Simulation summary

Calculations on tetragonal Au$_4$Zn (space group No. 87) with DFT (PBE) yield a ΔH$_f$ of -0.10 eV/atom.
Calculations on double perovskite Sr$_2$NdBiO$_6$ with DFT (r2SCAN) yield a ΔE for O$_2$ release of 2.51 eV per molecule and a mass loss as O$_2$ in the first decomposition step of 2.6 %.
With r2SCAN+rVV10, we obtain for cubic Tl$_2$AgCuF$_6$ (space group No. 225) a total magnetic moment per atom of 0.00 Bohr magnetons per atom.
With r2SCAN+rVV10, we obtain for rhombohedral Sm$_2$ZrN$_2$S$_2$ (space group No. 166) an atomic volume of 18.8 A^3/atom.
Calculations on cubic Sr$_2$FeH$_6$ (space group No. 225) with DFT (PBE) yield a density of 3.82 g/cm3, an energy relative to competing phases of -150 meV atom⁻¹ and a cohesive energy of 2.93 eV/atom.
With r2SCAN+rVV10, we obtain for monoclinic LiOH·H$_2$O (space group No. 8) a density of 1.57 g/cm3, an energy relative to competing phases of 55 meV atom⁻¹ and a cohesive energy of 3.72 eV/atom. Experimentally, LiOH(H2O) (monoclinic, C2/m) has a density of 1510 kg/m³ (298 K).
With r2SCANh, we obtain for monoclinic AlSbTe (space group No. 6) a theoretical E$_g$^dir of 1.87 eV and a density of 4.25 g/cm3.
With r2SCAN+U, we obtain for NaMnO2 (space group Cm) a G-modulus of 50.4 GPa and a modulus of elasticity of 130 GPa.
Calculations on Li3Ru4O9 (space group C2/m) with DFT (r2SCAN) yield a theoretical band gap E$_g$ of 0.00 eV.
With r2SCAN+U, we obtain for monoclinic V$_2$P$_2$O$_7$ (space group No. 12) a total magnetic moment per atom of 0.00 Bohr magnetons per atom.
With DFT (r2SCAN), we obtain for monoclinic NaRuB₂O₆ (space group P2₁, no. 4) a total magnetic moment per atom of 0.00 Bohr magnetons per atom.
With DFT (r2SCAN), we obtain for orthorhombic LiCaAl (space group No. 74) a total magnetic moment per atom of 0.00 Bohr magnetons per atom.